Simulation summary

Task: estimate the optB88-vdW result for ZrPtCoZn intermetallic (I-4m2, #119).
Answer: net magnetic moment 0.25 μB per atom